Calculated properties

1. amorphous InGaZnO4 of low density (5.24 g/cm³), O atom (bonded to 1 In and 2 Ga; 3.26 Å from the defect) at an O vacancy (charge +2; the missing O was bonded to 1 Ga and 2 Zn; nearest metals Zn at 2.1 Å, Zn at 3.1 Å, Zn at 3.3 Å, Zn at 3.4 Å and In at 3.4 Å): r²SCAN (remark: not checked against measurements; a learned potential made the glass; includes a lasting rearrangement of the glass; without the cell's charged background, about 0.2 eV higher per unit of positive charge; with the core hole its sign may differ) initial-state O 1s core-level binding energy shift relative to the O average in the defect-free film 0.53 eV, defect-induced initial-state shift in the O 1s binding energy of the same atom 0.04 eV